Calculated properties

1. the gas-phase reaction Ir(MeCp)(chd) → Ir(cyclo[CH2CHCHCHCHCH])(MeCp) + H, chd: 1,3-cyclohexadiene: a collision-limit estimate on ωB97M-V//PBE0-D3(BJ) with Lindemann falloff (remark: not checked against measurements) log10 of an upper bound on the rate constant in s⁻¹ at 300 °C, in 100 Pa of N2 -17.0
2. gas-phase dissociative electron attachment e⁻ + GaMe(OAc) → Ga(OAc) + CH3⁻: PBE0-D3(BJ)//ωB97X-D3(BJ) (remark: not checked against measurements) minimum energy thermochemically required for the reaction at 0 K 1.17 eV